Calculated properties

Task: estimate the HSE06 result for Mg on the C site in silicon carbodiimide nitride (Aea2, No. 41) (remark: this charge state isn't settled).
Answer: distance from the Mg atom to its nearest neighbour, N (charge +1) 2.11 Å, displacement of the Mg atom from the lattice site (charge +1) 2.45 Å, distance from the Mg atom to its nearest neighbour, N (charge -1) 1.91 Å, displacement of the Mg atom from the lattice site (charge -1) 1.55 Å, distance from the Mg atom to its nearest neighbour, N (charge -2) 1.94 Å and displacement of the Mg atom from the lattice site (charge -2) 1.22 Å